Simulation summary

1. baddeleyite-type hafnium oxide, scandium at the hafnium position next to a copper interstitial defect, total magnetization (μB): 1 for q = -1, 0 for q = -2: HSE (remark: one charge is never the lowest (negative U); the host also self-traps holes; such energies were too low in their lab check) vertical emission energy for radiative capture of a hole by the defect in charge state -2 3.91 eV